Simulation summary

* AlPoI (No. 62), Be substitutional on Al (BeAl): r2SCAN+rVV10 RT width of the acceptor PL band 0.35 eV
* InTeI (No. 14), Zn substitutional on In (ZnIn): r2SCAN+rVV10 RT width of the acceptor PL band 0.54 eV, defect Huang-Rhys factor S 103.4
* MgBe2S3 (No. 36), P substitutional on S (PS): the study of a defect (r2SCAN+rVV10, along one configuration coordinate) RT width of the acceptor PL band 0.44 eV, defect Huang-Rhys factor S 8.8
* ordered SiTe1.25Se0.75 (No. 82), Sb substitutional on Te (SbTe): the study of a defect (r2SCAN, along one configuration coordinate) RT width of the acceptor PL band 0.29 eV, defect Huang-Rhys factor S 6.3